Calculated properties

compound, symmetry, theory, formation energy [eV per atom]
Ba2MoNbO6, "P42/mmc, No. 131", r2SCAN+U, -3.00
Na2S2Zn, "Ibam, No. 72", r²SCAN, -1.17
BaN3U, "Pm-3m, No. 221", PBE, -0.99
Co2GeSi2, P3m1, r²SCAN, -0.20